At the RPBE//r2SCAN+rVV10 level, the reaction Mo(cht)(CO)3 → Mo(cht)(CO)2* + CO* (Mo(cht)(CO)3 = tricarbonyl(cycloheptatriene)molybdenum) on bare Ru(0001) (1.01 nm² cell) (remark: not checked against measurements) shows a ΔE, separated reactants → adsorbed products of -1.43 eV.

At the optB88-vdW//rev-vdW-DF2 level, the bond scission of adsorbed SiHBr that gives SiH* and Br* on molybdenum (321) (remark: not checked against measurements) shows a ΔE_rxn (species adsorbed separately) of -1.22 eV.